DFT results

Crystal, Space group, System, Functional, Remark, Result, measured
Cd1 Pb1 Te2, "R3m, no. 160", -, PBE, -, hole mass (harmonic mean over directions) 0.516 m_e, -
Cd2Zn3Se4Te, Imm2, -1.5% biaxial strain in the (001) plane, HSEsol, -, calculated band gap 1.21 eV, -
Al5 Co1 Pt1, "Cm, no. 8", -, MACE-MPA-0 (machine-learned potential), -, shear modulus (Hill average) 40.23 GPa; Young's modulus (Hill average) 108.4 GPa; Poisson's ratio (Hill average) 0.347; longitudinal speed of sound in a polycrystal 5.198 km/s; transverse speed of sound in a polycrystal 2.514 km/s; elastic Debye temperature 345.0 K, -
rock-salt GeC, Fm-3m, -, r2SCAN+D3(BJ), doubtful, energy relative to the P63/mmc structure 383.6 meV/atom, -
N2 Pb1 Se2 W1, "P4mm, no. 99", -, PBEsol, -, calculated band gap 0.00 eV, -
Ni, "Fm-3m, no. 225", started as Fmmm, r2SCAN, -, bulk modulus 226 GPa, bulk modulus 177 GPa (fcc)
GeTe, -, "sheet, +1% biaxial strain in its plane", WC, -, electron affinity 3.46 eV, -
defect pyrochlore AgTaO3, -, -1.2% biaxial strain in the (110) plane, r2SCAN, -, "energy relative to the unstrained cell 3.339 meV/atom; mean in-plane stress, positive in tension -3.167 GPa", -
Mo1 Se4 Ta1, "P-6m2, no. 187", "+3% biaxial strain in the (0001) plane, other dimensions held", PBE+D3(BJ), -, mean distance to the nearest neighbour 2.586 Å; shortest distance from Ta to its first shell of neighbours 2.604 Å; longest distance from Ta to its first shell of neighbours 2.604 Å, -
Sn4SSeTe2, Pm, "+1.6% biaxial strain in the (001) plane, other dimensions held", HSE06, -, calculated smallest direct gap 1.294 eV, -
I2 Te1, "P42/mnm, no. 136", at 2 GPa, LDA, -, volume 39.1 Å³/atom, -
Ba2 O6 Sc1 Ta1, "Pmm2, no. 25", -1% biaxial strain in the (010) plane, MACE-MPA-0 (machine-learned potential), -, volume 14.3 Å³/atom, -
Br4 Sn1 Sr1, "P4/nmm, no. 129", -, LDA, -, mean electron mass 0.52 m_e, -
Al1 As1 In1 Sb1, "P3m1, no. 156", +1% uniaxial strain along [11-20], PBEsol, -, volume 28.6 Å³/atom, -
Pd5 Pt3 Si4, "P3m1, no. 156", -, MACE-MPA-0 (machine-learned potential), without LO-TO splitting, top optical phonon 317 cm-1, -
Ga1 N2 Sc1, "P3m1, no. 156", -, SCAN, -, volume 12.9 Å³/atom, -